Computed values

Calculations on wurtzite GaN with 8.33% Mg and 8.33% Ti on the cation sublattice (relaxed lattice parameters and positions (zero stress), one Ga$_{40}$Mg$_4$Ti$_4$N$_{48}$ SQS, no configurational averaging) with LDA (remark: not checked against measurements) yield a longitudinal sound speed along c at open circuit of 7.82 km/s.